DFT results

1. 4H-SiC grown at T = 2000 °C with anion share 1 and doped with Al to 10^20.25 cm^-3: HSE06 defect energies in mass action log₁₀ of the hole density in cm⁻³ 19.29, base-10 logarithm of the compensating charge per cubic centimeter 17.55, supersaturation in energy terms 0.147 eV
2. GaAs incorporating 10% GaP and 10^18.1 magnesium atoms per cm³, grown at 1000 °C with anion share 0 under a hydrogen pressure of 10^−2 bar and subsequently heat-treated at 500 °C: VASP (PBEsol) log₁₀ of the hole density in cm⁻³ 18.13, supersaturation in energy terms -0.426 eV
3. ZnTe with 10% CdTe, doped with 10^16.67 cm⁻³ P, grown at 800 °C with anion share 0.38: our DFT code (r²SCAN) log₁₀ of the hole density in cm⁻³ 17.75, log10 of the solid solubility limit in atoms/cm³ 19.97, supersaturation in energy terms -1.15 eV
4. germanium alloyed with 50% silicon and grown at 750 °C with 10^17.9 gallium atoms per cubic centimeter: VASP (PBEsol) log₁₀ of the hole density in cm⁻³ 18.23, acceptor ionization energy 0.0221 eV, log10 of the solid solubility limit in atoms/cm³ 20.52, supersaturation in energy terms -0.842 eV
5. germanium (dopant: aluminum, concentration: 10^20.03 atoms/cm³, growth temperature: 850 °C): VASP (PBEsol) log₁₀ of the hole density in cm⁻³ 20.03, log10 of the solid solubility limit in atoms/cm³ 20.77, supersaturation in energy terms -0.507 eV
6. N-doped CuAlO2 (10^16 cm⁻³) grown at 800 °C with an anion share of 0.25 and a Cu share of 0: our DFT code (r²SCAN) log₁₀ of the hole density in cm⁻³ 17.34, log10 of the solid solubility limit in atoms/cm³ 10.36, supersaturation in energy terms 1.20 eV
7. 10^19 cm⁻³ Ta-doped WS2 from growth at 900 °C and anion share 0.4: our DFT code (r²SCAN) log₁₀ of the hole density in cm⁻³ 18.40, supersaturation in energy terms -0.929 eV
8. 10^18.4 cm⁻³ Mg-doped GaAs from growth at 1000 °C and anion share 0.7: VASP (PBEsol with hybrid band edges) log₁₀ of the hole density in cm⁻³ 18.39, base-10 logarithm of the compensating charge per cubic centimeter 16.58, log10 of the solid solubility limit in atoms/cm³ 19.27, supersaturation in energy terms -0.438 eV